First-principles data

ZnO, Fe-on-Zn substitution, net magnetization 5 μB (q = +1), 4 μB (q = 0) by HISS (remark: such values missed their lab check) -> vertical photoionization energy (electron release from charge 0) 1.88 eV, vertical emission energy if radiative (hole capture at charge 0) 1.58 eV
In2O3 (amorphous), O atom (of a hydroxyl; neighbours In at 2.14 Å (which has 5 O), In at 2.28 Å (5 O), In at 2.34 Å (6 O); H at 1.027 Å; 1.03 Å from the defect) at interstitial H (charge +1; as a hydroxyl; nearest metals In at 2.6 Å, In at 2.7 Å, In at 2.7 Å, In at 2.9 Å and In at 2.9 Å), broadening = 1 eV, energy calibrated to expt. ZnO peak by r2SCAN with half a core hole (remark: not checked against measurements; a learned potential made the glass) -> peak cross-section of the O K-edge absorption (1st of 2 peaks) 0.69 Mb, peak cross-section of the O K-edge absorption (2nd of 2 peaks) 1.50 Mb
Al2O3(0001) (α phase, clean surface), ordered monolayer of the thiol C18H38S (R-SH → RS* + H*, R = octadecyl, H* on a surface anion) by BEEF-vdW on rev-vdW-DF2 geometries (remark: not checked against measurements; a small difference, which magnifies errors) -> reaction energy per added molecule (on going from 2.56 to 3.41 per nm², negative if favourable) -2.4 eV, reaction energy per added molecule (on going from 3.41 to 5.11 per nm², negative if favourable) -1.4 eV
amorphous In-Ga-Zn-O (In:Ga:Zn = 2:1:1), In atom (bonded to 5 O; to 6 O without the defect; 2.60 Å from the defect) at an O vacancy with one H 3.4 Å away (charge -1; as H on metal; the missing O was bonded to 3 In and 1 Zn; the metals nearest to the vacant site are Ga at 1.6 Å, In at 1.7 Å, In at 2.4 Å, Zn at 3.0 Å and In at 3.6 Å) by r2SCAN meta-GGA (remark: such values missed their lab check, which had only other elements; a learned potential made the glass; metals trap two of the electrons, and in HSE06 such forms are almost never as stable as charge +1; the sign means little, as η is near 1) -> quadrupole coupling C_Q of ¹¹⁵In -188 MHz, field-gradient asymmetry η 0.97
amorphous Ga-Zn-O with Ga:Zn = 1:1, O atom (neighbours Ga at 1.90 Å (which has 4 O), Zn at 2.01 Å (4 O), Zn at 2.06 Å (4 O), Zn at 2.12 Å (4 O)), quenched structure 8, no defects by r2SCAN meta-GGA (remark: not checked against measurements; a learned potential made the glass) -> initial-state O 1s binding-energy shift (relative to its element's mean in the defect-free film) 0.39 eV
cubic Y2O3 [Ia-3], Hf-on-Y substitution, net charge -1, at the Y lattice position having 6 O atoms 2.25 to 2.33 Å away by r2SCAN meta-GGA -> Bader charge of O (mean over 3 atoms 2.1 Å from the defect's centre) -1.44 e, Bader charge of O (one atom 2.2 Å from the defect's centre) -1.46 e, Bader charge of O (one atom 2.3 Å from the defect's centre) -1.46 e, Bader charge of O (one atom 2.8 Å from the defect's centre) -1.45 e, Bader charge of Y (one atom 3.4 Å from the defect's centre) 2.19 e, Bader charge of Y (mean over 2 atoms 3.5 Å from the defect's centre, the lower in value of 2 sorts there) 2.09 e
protonolysis reaction Rh(NH2)Cl2(g) + NH3(g) → Rh(NH2)2Cl(g) + HCl(g) by PBE0-D3(BJ)//ωB97X-D3(BJ) (remark: the same calculation in ωB97M-V missed its lab check on transition metals' reaction enthalpies) -> reaction enthalpy at 298 K 34.3 kJ/mol
borophosphosilicate glass (BPSG) with 3 B and 2 P atoms per 14 Si atoms (Si28B6P4O75 cell), reaction Si-O + H2S → Si-SH + H-O of one molecule with one Si-O bond, breaking one 1.62 Å bond, chosen for its low saddle-point energy, between an attacked Si with 4 O ligands and a leaving O linking 2 Si at an angle of 144° by r2SCAN+rVV10 (remark: barely checked against measurements; the glass is a bond-switching model; probably about 0.2 eV too low, to judge by coupled cluster on molecules) -> transition-state energy (relative to the free gas and the empty glass) 1.14 eV, activation barrier (from the molecule's lowest state beside the bond) 1.46 eV
SiN(CH2CH(CH3)(O))(CH3)2 adsorbed at the (111) facet of Ni by RPBE//rev-vdW-DF2 (remark: the same calculation in rev-vdW-DF2 missed its lab check) -> formation energy (against CH4(g), H2O(g), NH3(g), SiH4(g) and H2(g)) 5.66 eV
Si4O5N2-on-silicon system with (001) substrate orientation, O vacancy with added H (charge -1; 2.1 Å into the amorphous Si4O5N2 from the interface; nearest its centre are Si at 0.6 Å, O at 1.5 Å and O at 1.5 Å) in a stack by PBEsol on HSE06 geometries (remark: atoms' shifts narrowly missed their lab check; one small model of the interface) -> initial-state Si 2p binding-energy shift caused by the defect (one atom 3.2 Å from the defect's centre, the lower in value of 2 sorts there) -1.73 eV, initial-state Si 2p binding-energy shift caused by the defect (one atom 3.2 Å from the defect's centre, the higher in value of 2 sorts there) -0.30 eV, initial-state O 1s binding-energy shift caused by the defect (one atom 3.7 Å from the defect's centre) -0.16 eV, initial-state O 1s binding-energy shift caused by the defect (one atom 3.8 Å from the defect's centre, the lower in value of 2 sorts there) -0.30 eV, initial-state O 1s binding-energy shift caused by the defect (one atom 3.8 Å from the defect's centre, the higher in value of 2 sorts there) -0.20 eV, initial-state N 1s binding-energy shift caused by the defect (one atom 4.2 Å from the defect's centre) -0.21 eV
GaN, Mo_i migration, path: the lowest for long-range travel within one plane, charge +3 by HSE06 hybrid DFT (remark: a change of spin could lower the barrier; the supercell may bias an open shell's anisotropy; a doubtful electronic state; not checked against measurements) -> slope of the migration barrier with tensile biaxial strain in the (001) plane -10 meV/%, slope of the migration barrier with tensile strain under uniaxial stress along [100] (minimum over orientations) -12 meV/%, slope of the migration barrier with tensile strain under uniaxial stress along [100] (maximum over orientations) 1 meV/%
the reaction HCOOH* → HCO* + OH* on Ru(0001) precovered with 2.5 acac per nm², 1.59 nm² cell, acac: acetylacetonate by harmonic transition-state theory on rev-vdW-DF2 (remark: this method missed its lab check on clean surfaces' barriers; any barrier to entering the layer is left out) -> log10 of the reaction probability per collision from the gas (300 °C, if the layer doesn't block it) -0.4